bare a-InGaZnO4, O atom (in C2H3O2; bonded to C, and to In of the surface) of reacted acetic acid (split into C2H3O2 (on In and Zn) and H (on O)), adsorbed at an areal density of 0.86/nm²
functional: r²SCAN ΔSCF on r²SCAN+rVV10 geometries
remark: not checked against measurements; one small patch, and a learned potential made the glass; other products may be lower
O 1s core-level shift with respect to C-bound O in gaseous AcOH: -0.20 eV
initial-state contribution to the O 1s core-level shift relative to O bonded to C in gas-phase AcOH: 1.60 eV
O 1s BE shift due to final-state effects, referenced to O bound to C in AcOH vapor: -1.80 eV

amorphous In-Ga-Zn oxide (In:Ga:Zn = 4:2:3), O atom (neighbours Zn at 1.93 Å (which has 4 O), Zn at 2.06 Å (4 O), Zn at 2.07 Å (4 O), In at 2.18 Å (5 O); 2.58 Å from the defect) at an O vacancy (charge +2; the missing O was bonded to 2 In and 2 Zn; nearest metals In at 2.2 Å, Zn at 2.3 Å, Zn at 2.4 Å, In at 2.5 Å and In at 3.4 Å)
functional: LAK ΔSCF on r²SCAN geometries
remark: not checked against measurements; a learned potential made the glass; without the cell's charged background, about 0.2 eV higher per unit of positive charge
O 1s core-level shift (CLS) from the mean O binding energy in the pristine film: 0.12 eV

amorphous Ga2O3, O atom (of a hydroxyl; neighbours Ga at 1.93 Å (which has 5 O), Ga at 1.96 Å (5 O); H at 0.981 Å; 0.98 Å from the defect) at interstitial H (charge -1; as a hydroxyl; nearest metals Ga at 2.4 Å, Ga at 2.5 Å, Ga at 2.5 Å, Ga at 2.6 Å and Ga at 2.7 Å)
functional: r²SCAN ΔSCF
remark: a learned potential made the glass; metals trap two of the electrons, and in HSE06 such forms are almost never as stable as charge +1; includes a lasting rearrangement of the glass; without the cell's charged background, about 0.2 eV higher per unit of positive charge
O 1s core-level shift (CLS) from the mean O binding energy in the pristine film: 0.21 eV

In-Ga-Zn oxide (amorphous, 5:1:6 metal atomic ratio), O atom (neighbours Zn at 1.95 Å (which has 4 O), Zn at 1.96 Å (4 O), Zn at 1.98 Å (4 O), In at 2.30 Å (5 O)), quenched sample no. 4, free of defects
functional: LAK ΔSCF on r²SCAN geometries
remark: not checked against measurements; a learned potential made the glass
O 1s core-level shift (CLS) from the mean O binding energy in the pristine film: 0.30 eV

Al2O3 layer on the (001) surface of silicon, O atom (bonded to 2 Al at 1.70 Å with an angle of 136°; 3.6 Å into the amorphous Al2O3 from the interface) in a stack
functional: HSE06 ΔSCF
remark: atoms' shifts narrowly missed their lab check; one small model of the interface
O 1s core-level shift with respect to the mean binding energy in the a-Al2O3 interior: -1.60 eV

hydroxylated (0001) surface of α-Al2O3 with a bridging OH density of 15.3 nm⁻², O atom (in CH3O3S; bonded to S; accepting 2 H bonds from O; one of 2 alike) of the adsorbed product of the step OH* + MeSO3H → O3SMe* + H2O, adsorbed at an areal density of 0.73/nm²
functional: r²SCAN ΔSCF on r²SCAN+rVV10 geometries
remark: not checked against measurements; the product may have lower forms
O 1s core-electron binding energy (CEBE) shift referenced to O attached to S in an isolated CH3SO3H molecule: -2.13 eV
initial-state part of the O 1s shift (relative to O bonded to S in gaseous MeSO3H): -0.92 eV
final-state (screening) part of the O 1s shift (relative to O bonded to S in gaseous MeSO3H): -1.21 eV

nitrided SiO2/Si(001), O atom (bonded to 2 Si at 1.60 to 1.68 Å with an angle of 153°; 2.5 Å from the defect's centre; 0.3 Å into the amorphous SiO2 from the interface) at a regular Si-Si bond with added H (charge -1; 1.2 Å into the Si from the interface) in a stack
functional: PBEsol ΔSCF on HSE06 geometries
remark: atoms' shifts narrowly missed their lab check; one small model of the interface; atoms move off their sites
defect-induced shift in the O 1s binding energy of the same atom: -0.62 eV
initial-state contribution to the O 1s core-level shift relative to the same atom without the defect: -0.60 eV
O 1s chemical shift due to final-state effects, relative to the same atom in the defect-free system: -0.02 eV

non-crystalline In-Zn oxide of metal composition In:Zn = 2:1, O atom (of a hydroxyl; neighbours Zn at 2.14 Å (which has 5 O), In at 2.17 Å (6 O), In at 2.22 Å (6 O); H at 0.980 Å; 0.98 Å from the defect) at interstitial H (charge +1; as a hydroxyl; nearest metals In at 2.6 Å, In at 2.6 Å, Zn at 2.7 Å, Zn at 2.8 Å and Zn at 3.0 Å)
functional: LAK ΔSCF on r²SCAN geometries
remark: a learned potential made the glass; includes a lasting rearrangement of the glass; without the cell's charged background, about 0.2 eV higher per unit of positive charge
O 1s core-level shift (CLS) from the mean O binding energy in the pristine film: 2.00 eV